DFT (PBEsol) predicts that Ba2AgAu4Sb3 in P-4m2 has an average DOS within approximately ±0.2 eV of the Fermi level of 0.279 states/eV per atom. DFT (r2SCAN) predicts that CaPdGa2Pb in I4mm, tetragonal has a ΔEf of -0.51 eV/atom. HISS predicts that YHf2Al6 in P6/mmm, hexagonal has a lowest zone-center optical phonon frequency (negative if imaginary) of 94.79 cm^-1. DFT (PBEsol) gives SnFe3Ge2 in P6/mmm (-1% uniaxial strain along [11-20]) (remark: without LO-TO splitting) a highest-frequency Γ mode without LO–TO splitting of 314 cm^-1.